Computed values

monoclinic LiPSe₂ (Cc, no. 9), (100) in-plane biaxial strain of +0.8%
functional: PET-OMAD-S (machine-learned potential)
V/N: 20.3 Å^3/atom

monoclinic Sn₂Ge₂SeTe₃ (Cm, no. 8), -0.8% uniaxial deformation along [001]
functional: PBE
V/N: 29.5 Å^3/atom

monoclinic TiMo₂NiGe₈ (Pm, no. 6), -3% (010) biaxial strain, out-of-plane dimension fixed
functional: SevenNet-l3i5 (machine-learned potential)
energy relative to the unstrained structure: 25.65 meV per atom
avg. in-plane stress (+ = tension): -8.887 GPa

BaCuF4 (Cmc21), -2% uniaxial strain along [100]
functional: PBE
DOS within ~0.4 eV of EF: 0.348 states/eV per atom

hexagonal V₃Pb (P6₃/mmc, no. 194)
functional: PBEsol
softest optical mode frequency at q = 0 (negative if unstable): -184.3 cm^-1

tetragonal AlTaO₄ (P4̄m2, no. 115), P = 3 GPa
functional: r²SCAN
calculated Eg^dir: 3.531 eV

YSc2InN4 (I-4m2), -3% uniaxial strain along [001], other dimensions held
functional: r²SCAN
calculated VBM–CBM gap: 1.05 eV

orthorhombic Mg₃SeTe₂ (Imm2, no. 44), +3% uniaxial deformation along [100]
functional: GLLB-SC
calculated VBM–CBM gap: 4.38 eV

InGa6AlN8 (P-42m), +1.2% biaxial strain in the (001) plane
functional: GFN1-xTB (tight binding)
energy relative to the unstrained structure: 1.620 meV per atom
avg. in-plane stress (+ = tension): 1.607 GPa

orthorhombic HfTi₃N₄ (Cmmm, no. 65)
functional: GFN1-xTB (tight binding)
V/N: 9.3 Å^3/atom

trigonal Cd₄S₃Te (P3m1, no. 156)
functional: r²SCAN
remark: without LO-TO splitting
highest optical phonon frequency at Γ: 290 cm^-1

orthorhombic Li₄TiO₄ (Cmcm, no. 63), +4.5% [001]/[010] shear strain
functional: rigid-ion Morse (force field)
energy relative to the unstrained structure: 2.662 meV per atom
σ_shear: 1.871 GPa